Simulation summary

r²SCAN+rVV10 gives the band of the antisymmetric N-C stretch of CH3 bonded to N (3 modes per cell) at the reacting site after the step Ge-O-H* + Hf(NMe2)4 → Ge-O-Hf(NMe2)3* + HNMe2 (earlier: GeCl4 binds at O-H and loses Cl as HCl, then H2O replaces the grafted group's Cl with OH, releasing HCl (three times)) on α-cristobalite SiO2(101) surface with 4.9 single silanol groups per nm² (slab model with a cell area of 1.6 nm²) (remark: such values missed their lab check in r2SCAN+rVV10; the product may have lower forms) a harmonic wavenumber (intensity-weighted mean) of 1162 cm-1. GGA-PBEsol predicts that the band of the Hf-Cl stretch of Cl bonded to Hf (one mode per cell) at the reacting site after the step O-H* + HfCl4 → O-HfCl3* + HCl on amorphous Al2O3 with 7.2 OH/nm² (slab model with a cell area of 1.1 nm²) (remark: such values missed their lab check in r2SCAN+rVV10; one small patch, and a learned potential made the glass; other bonds also changed, which the equation doesn't show; the product may have lower forms; less sure, as it couples to atoms that were held) has a harmonic wavenumber of 348 cm-1. r²SCAN predicts that In on Ge's site next to interstitial Li in diamond-cubic Ge [Fd-3m] (at the measured lattice, charge 0, C3v symmetry, local vibrational mode: the highest of 2, mainly a stretch of In-Li) has a harmonic wavenumber of 380 cm-1, a harmonic wavenumber (64-site cell, one k-point) of 386 cm-1 and a harmonic wavenumber (⁶Li in place of ⁷Li at the defect's Li) of 407 cm-1. PBEsol at r²SCAN's lattice gives the phosphorus–magnesium complex (P_C–Mg_Si) in 4H-SiC (4H polytype, charge -1, C3v symmetry, local vibrational mode: the highest of 5, mostly of atoms other than the defect's Mg, 2-fold degenerate) (remark: may lie within the host's longitudinal optical band) a harmonic wavenumber of 961 cm-1. GGA-PBEsol gives the band of the symmetric N-C stretch of CH3 bonded to N (one mode per cell) at the reacting site after the step SiMe3(NMe2) → SiMe3* + NMe2* on bare monoclinic ZrO2(-111) (1.3 nm² cell) (remark: such values missed their lab check in r2SCAN+rVV10; the product may have lower forms) a harmonic wavenumber of 892 cm-1. rev-vdW-DF2 predicts that the band of the symmetric Mo-Si stretch of SiH bonded to three Mo (one mode per cell) at the reacting site before the step SiH3* → SiH2* + H* (earlier: SiH4 dissociates at its bond to H) on pristine Mo(110) (slab model with a cell area of 1.1 nm²) (remark: such values missed their lab check in r2SCAN+rVV10) has a harmonic wavenumber of 359 cm-1. rev-vdW-DF2 gives the band of the Mo-O stretch of O bonded to Mo (one mode per cell) at the reacting site after the step MoO2Cl2 → MoO2Cl* + Cl* on bare (110) surface of rutile SnO2 (slab model with a cell area of 1.3 nm²) (remark: such values missed their lab check in r2SCAN+rVV10; the product may have lower forms) a harmonic wavenumber of 1010 cm-1. GGA-PBEsol predicts that the band of the C-C stretch of CH3 bonded to C (mixed with the C-C stretch of CH2 bonded to C and Si; one mode per cell) at the reacting site after the step Si-H* + Si(nPr)Cl3 → Si-Si(nPr)Cl2* + HCl on Si(100)-(2×1), with one H on each dimer atom (1.2 nm² cell) (remark: the product may have lower forms) has a harmonic wavenumber of 1029 cm-1. r²SCAN+rVV10 predicts that the band of the umbrella of CH3 bonded to Ga (one mode per cell) at the reacting site after the step O-GaMe2* + H2O → O-GaMe(OH)* + CH4 (earlier: GaMe3 binds at O-H and loses Me as CH4) on amorphous InGaZnO4 with 6.9 OH/nm² (slab model with a cell area of 1.2 nm²) (remark: such values missed their lab check in r2SCAN+rVV10; one small patch, and a learned potential made the glass; the product may have lower forms) has a harmonic wavenumber of 1225 cm-1 and a harmonic wavenumber with D in place of H of 955 cm-1. HSE06 at r²SCAN's lattice gives interstitial H in Cu2O [Pn-3m] (charge +1, Cs symmetry, local vibrational mode: the 3rd highest of 6 found about its light atoms, a bend or wag of H across its bond to O) (remark: the structure may be metastable in r2SCAN) a harmonic wavenumber of 835 cm-1. rev-vdW-DF2 predicts that the band of the Hf-N stretch of NH bonded to Al and Hf (one mode per cell) at the reacting site after the step N-H* + N-Hf(NH2)3* → (N)2Hf(NH2)2* + NH3 (earlier: HfCl4 binds at N-H and loses Cl as HCl, then NH3 replaces the grafted group's Cl with NH2, releasing HCl (three times)) on (NH2 + H)/AlN(10-10) at full coverage (one NH2 atop each surface Al, one H atop each surface N) (slab model with a cell area of 0.9 nm²) (remark: the product may have lower forms; less sure, as it couples to atoms that were held) has a harmonic wavenumber of 558 cm-1. rev-vdW-DF2 predicts that the band of the antisymmetric Mo-O stretch of O bonded to Hf and Mo (the higher in wavenumber of 2 such; 2 modes per cell) at the reacting site after the step O-H* + O-MoO2Cl* → (O)2MoO2* + HCl (earlier: MoO2Cl2 binds at O-H and loses Cl as HCl) on hydroxylated m-HfO2(-111) with 2.3 terminal and 2.3 bridging OH groups per nm² (slab model with a cell area of 1.3 nm²) (remark: such values missed their lab check in r2SCAN+rVV10; other bonds also changed, which the equation doesn't show; the product may have lower forms) has a harmonic wavenumber (intensity-weighted mean) of 759 cm-1.